Calculated properties

r2SCAN+rVV10//rev-vdW-DF2 predicts that the reaction RhCl(PF3)2* + B* → Rh(PF3)2* + BCl* on Rh(111) precovered with 23.5 B per nm² (1.57 nm² cell) (remark: the same calculation in rev-vdW-DF2 missed its lab check on clean surfaces' barriers; the surface itself rearranges; a bond is so stretched that an adsorbate may be little more than its pieces; the layer rearranges into a higher form than its reference, and a lower one may exist; it may split as it lands; the layer has a lower arrangement that the search missed; the barrier may be far too high, as the path may not begin at the reactant's lowest pose; the search may have missed a lower arrangement of the layer; the slab's lower magnetic state isn't used) has a transition-state energy relative to the separately adsorbed reactants of 1.26 eV.
optB88-vdW//rev-vdW-DF2 gives CH$_{2}$C* + O* -> CHC* + OH* on Ir (100) (remark: the same calculation in rev-vdW-DF2 missed its lab check; a stray imaginary mode, so a lower structure may lie near) a transition-state energy relative to the separately adsorbed reactants of 1.09 eV.
rev-vdW-DF2 predicts that the elementary step Hf(NH)I* + H* → Hf(NH)* + HI* on Hf/N-terminated HfN(100) (remark: this method missed its lab check; freeing the products takes more than this barrier; probably too high; only an estimate, as no saddle converged; a reactant or product has no intact minimum) has a transition-state energy relative to the separately adsorbed reactants of 3.25 eV.
RPBE//rev-vdW-DF2 gives Al(N(CH$_{3}$)$_{2}$)3(ads) + ZrBr$_{4}$(ads) → Al(N(CH$_{3}$)$_{2}$)3Br(ads) + ZrBr$_{3}$(ads) on Al-terminated D0₂₃-ZrAl$_{3}$(110) a transition-state energy relative to the separately adsorbed reactants of 1.20 eV.
rev-vdW-DF2 predicts that the reaction Ru(cymene)(chd)* + O* → Ru(cymene)* + cyclo[CH(O)CH2CH2CHCHCH]* on Ru(10-15) precovered with 5.9 O per nm² (1.69 nm² cell, chd: 1,3-cyclohexadiene, cymene: p-cymene) (remark: this method missed its lab check on clean surfaces' barriers; the layer rearranges into a higher form than its reference, and a lower one may exist; an adsorbate's ring lies on the surface, and has nearly left its metal; an adsorbed state may be short-lived; it may split as it lands; the barrier may be far too high, as the path may not begin at the reactant's lowest pose; the search may have missed a lower arrangement of the layer; a lower path, on which other bonds change too, may exist; an earlier saddle may be higher) has a transition-state energy relative to the separately adsorbed reactants of 2.19 eV.
optB88-vdW//rev-vdW-DF2 gives the reaction CH3CH2OH* + O* → CH3CH2O* + OH* on Mo(110) precovered with 10.7 O per nm² (1.12 nm² cell) (remark: the same calculation in rev-vdW-DF2 missed its lab check on clean surfaces' barriers; the layer has a lower arrangement that the search missed; the layer rearranges into a higher form than its reference, and a lower one may exist) a transition-state energy relative to the separately adsorbed reactants of 0.66 eV, an activation barrier for the back reaction starting from separately adsorbed products of 1.35 eV and an E$_{TS}$(covered) − E$_{TS}$(clean), both relative to the gas phase of 0.75 eV.